DFT results

We ran DFT-HSE06 on Ga₂SnGeO₇ (P1̄) and found that its calculated minimum vertical gap between the valence and conduction bands is 3.85 eV, its density is 6.49 g/cc and its E_compound − E_competing phases is 58 meV per atom.
When CuTaWSe₄ (Pmn2₁) is calculated with DFT-HSE06, the calculated minimum vertical gap between the valence and conduction bands is 1.42 eV.
When WMo3Se8 (P-6m2) is calculated with DFT-HSE06, the calculated minimum vertical gap between the valence and conduction bands is 1.69 eV and the calculated electronic band gap E_g with SOC included is 1.27 eV.
When Ca₂Ga₂O₅ (Ima2) is calculated with DFT-HSE06, the calculated minimum vertical gap between the valence and conduction bands is 4.03 eV, the density is 4.57 g/cc and the E_compound − E_competing phases is 24 meV per atom.
When MgIn4Se6 (P-3m1) is calculated with HSE06+D3, the calculated minimum vertical gap between the valence and conduction bands is 1.32 eV, the density is 5.40 g/cc and the E_compound − E_competing phases is 4 meV per atom.
We ran DFT-HSE06 on Ba₃Lu₂YInO₉ (R3) and found that its calculated minimum vertical gap between the valence and conduction bands is 4.85 eV.
We ran DFT-HSE06 on stannite Cu2CdSiTe4 (I-42m) and found that its calculated minimum vertical gap between the valence and conduction bands is 1.28 eV.
When GeSiAs2 (Pm) is calculated with DFT-r2SCAN, the calculated minimum vertical gap between the valence and conduction bands is 0.86 eV.